formula & symmetry & case & functional & remark & result & lab value \\
\hline
Co₂PtNiCu₄ intermetallic & P3m1 & (11-20) surface plane, 5.1 Å slab & MACE-MPA-0 (machine-learned potential) & - & surface formation energy 1.72 J m-2 & - \\
Mg₅Zr₂Ta₂ intermetallic & Immm & - & GGA-PBEsol & - & atomic volume 20.9 A^3/atom & - \\
Y₃Co₂Sn₃ intermetallic & C2/m & - & r²SCAN & - & calculated energy band gap 0.00 eV & - \\
wolframite-type scandium orthotantalate & - & Au substituting for Sc, substituted fraction x = 1/4 & DD-r2SCANH & - & calculated energy gap between occupied and unoccupied states 2.566 eV; net magnetic moment of the simulation cell (spin only) 2 Bohr magnetons; highest spin moment of any atom 1.035 Bohr magnetons & - \\
tungsten ruthenium germanide (WRuGe₂) & Fm-3m & (110) surface plane, 4.3 Å slab & PBEsol+DMFT & - & largest persistent d-electron local moment in the paramagnet 0.108 Bohr magnetons; largest unscreened (instantaneous) d-shell local moment 1.558 Bohr magnetons; effective mass enhancement 1.080 & - \\
stannite Cu₂HgSiTe₄ & I-42m & - & PET-OMAD-S (machine-learned potential) & - & enthalpy of formation -0.07 eV/atom & - \\
CsRb3Ge2Cl6Br2 & Amm2 & - & DFT-LDA & doubtful: it includes the strain energy of another functional's geometry & ΔE_mix vs. I4mm Cs₂GeCl₃Br and I4mm Rb₂GeCl₃Br 1.880 meV per atom & - \\
Rh₄BiP₃S₄ & R3 & - & HSE & - & optical absorption threshold at 10 per micron 2.138 eV; R(589 nm) 43.21 %; refractive index at a wavelength of 589 nm 4.804; imaginary refractive index (589 nm) 0.386; refractive index at a wavelength of 193 nm 2.098; imaginary refractive index (193 nm) 2.091 & - \\
Y3Ir & Pnma & (100) surface, 7.2 Å film & r²SCAN & - & workfunction 3.00 eV & - \\
CrCoAl₅ intermetallic & P4/mmm & neutral Al vacancy (11-fold site), 28-atom supercell & PBEsol+DMFT & - & largest persistent d-electron local moment in the paramagnet 2.758 Bohr magnetons; largest unscreened (instantaneous) d-shell local moment 3.203 Bohr magnetons & - \\
Pt2Si & I4/mmm & Co substituting for Pt, 1 in 16 & MACE-MPA-0 (machine-learned potential) & doubtful: the cell's symmetry or starting geometry may have kept it from a lower structure & substitution energy 0.78 eV & - \\
W₂Ga₂Al₇ intermetallic & C2/m & (010) surface plane, 12.2 Å slab & r²SCAN & - & workfunction 4.07 eV & - \\
VW₇ intermetallic & P4/mmm & neutral H interstitial, 32-atom cell, V-rich growth conditions & PET-OMAD-S (machine-learned potential) & - & formation energy E_f 0.43 eV & - \\
Ba2TiMoO6 & I4/mmm & - & HSE & - & N(E) within ~0.4 eV of EF 0.289 states/eV per atom & - \\
chalcopyrite zinc germanium dinitride & - & (110) surface plane, 6.4 Å slab & HSEsol & - & calculated lowest direct band-gap energy E_dir 2.826 eV & bulk ZnGeN2 (Pna21): band gap = 3.3 eV (approximate value) \\
ordered Ba₀.₈₇₅Ca₀.₁₂₅ & Fm-3m & neutral Ba vacancy (next to 10 Ba and 2 Ca), 32-atom supercell & HSE & - & N(E) within ~0.4 eV of EF 1.412 states/eV per atom & - \\